rev-vdW-DF2 predicts that the reaction IrO(hfac)* → Ir(hfac)* + O* on Ir(211) (hfac: hexafluoroacetylacetonate) (remark: this method missed its lab check) has an activation barrier from the adsorbed reactant of 0.67 eV.
rev-vdW-DF2 gives cleavage of a bond to H in BHN(C(CH3)(NCH3))(CH3)* forming BN(C(CH3)(NCH3))(CH3)* and H* on ruthenium (0001) (remark: this method missed its lab check) an activation barrier from the adsorbed reactant of 0.24 eV.
PBEsol predicts that antipolar orthorhombic (Pbca) ZrO2 with Sr on 3.12% of the cation sites and compensating vacancies on 1.56% of the O sites (clamped to the polar phase's (001) plane at -1% biaxial strain, in its own lowest orientation, one quasi-random Zr31SrO63 cell) (remark: not checked against measurements) has an energy relative to the polar Pca21 film of -15.2 meV per formula unit.
r2SCAN with HSE06 band edges predicts that a Zr atom occupying a Ga lattice site (Zr_Ga) in ordered Ga0.125Al0.875N (Cm) (an ordered alloy, in the growth that favours it most, with chemical potentials relative to the elements of -2.88 eV for Zr and -0.27 eV for Ga) (remark: not checked against measurements) has a formation energy with Fermi level at valence band top (charge +1) of -1.12 eV, a formation energy with Fermi level at valence band top (charge -1) of 8.79 eV and a formation energy with Fermi level in mid gap of 1.49 eV.
r2SCAN with semicore states gives an O atom (bonded to 2 In and 1 Zn at 1.93 to 2.18 Å) in amorphous In-Zn mixed oxide with a molar In-to-Zn ratio of 1:1 (defect-free, quenched sample 1) (remark: such values missed their lab check; a learned potential made the glass) a quadrupole coupling C_Q of ¹⁷O of -5.80 MHz.
HSE06 on r2SCAN geometries gives an H atom (neighbours Zn at 1.71 Å (which has 4 O), In at 1.89 Å (5 O); nearest O at 2.46 and 2.55 Å) at interstitial H (charge -1; as H on metal; nearest metals Zn at 1.7 Å, In at 1.9 Å, Zn at 2.9 Å, In at 2.9 Å and In at 3.4 Å) in amorphous InGaZnO4 with a low mass density of 5.53 g cm⁻³ (remark: such values missed their lab check, which had only other elements; a learned potential made the glass; usually not the lowest form at this charge) a quadrupole coupling C_Q of ²H of 0.045 MHz and a field-gradient asymmetry η of 0.71.
PBEsol + Boltzmann transport with a constant relaxation time gives YNi2P2 (I4/mmm) (r2SCAN structure) (remark: the same calculation in r2SCAN missed its lab check on Hall coefficients for a constant mean free path) an ordinary weak-field Hall coefficient at 295 K (negative if electron-like) (field along a) of 1.09 ×10⁻¹⁰ m³/C, an ordinary weak-field Hall coefficient at 295 K (negative if electron-like) (field along c) of 1.83 ×10⁻¹⁰ m³/C and an ordinary weak-field Hall coefficient at 295 K (negative if electron-like) (averaged over directions) of 1.34 ×10⁻¹⁰ m³/C.
r2SCAN+rVV10 predicts that scandium- and fluorine-doped tetragonal HfO2 (space group P42/nmc) with Sc on 3.12% of the cation sites and F on 1.56% of the anion sites (stress-free, one quasi-random Hf31ScO63F cell) has an effective coordination number of Sc of 6.1, a mean bond length of Sc of 2.119 Å, an effective coordination number of Hf of 6.6, a mean bond length of Hf of 2.138 Å, an effective coordination number of O of 3.3 and a mean bond length of O of 2.137 Å.